Computed values

1. Ho3GeTe2 (space group Fddd): r²SCAN+rVV10 average volume per atom 27.1 Å³ per atom